First-principles data

* SrMg3Pd (No. 127): r²SCAN energy width of the hyperbolic regime 0.00 eV, C* value in CIELAB colour space 12, CIELAB L* 91, CIELAB red–green component -1, yellowness (b*) 12, lowest plasma energy Ep over electric-field directions 3.64 eV
* ZnInGaTe4 (No. 82): r2SCAN+rVV10 D_calc 5.64 g/cm3, E_compound − E_competing phases 4 meV/atom, cohesive energy Ec 2.94 eV atom⁻¹
* ScPO4·2H2O (No. 14): r2SCAN, of the electrons alone, at long wavelengths refractive index n 1.621, linear birefringence 0.038 [experiment: refractive index 1.59 (kolbeckite, at 589 nm)]
* GaTeI (No. 58): HSE06 calculated Eg 2.37 eV